Computed values

formula & system & theory & remark & initial-state Zn 1s core-level binding energy shift relative to the Zn average in the defect-free film [eV] & initial-state Zn 1s core-level binding energy shift relative to the same atom in the defect-free structure [eV] \\
\hline
InGaZnO4 quenched into the amorphous state at 3 K ps⁻¹ & Zn atom (bonded to 4 O; to 5 O without the defect; 3.41 Å from the defect) at interstitial H (charge -1; as a hydroxyl; nearest metals Ga at 2.4 Å, Ga at 2.4 Å, Zn at 2.5 Å, In at 3.1 Å and In at 3.2 Å) & DFT (r2SCAN) & not checked against measurements; a learned potential made the glass; metals trap two of the electrons, and in HSE06 such forms are almost never as stable as charge +1; includes a lasting rearrangement of the glass; without the cell's charged background, about 0.2 eV higher per unit of positive charge; with the core hole its sign may differ & 0.12 & -0.05 \\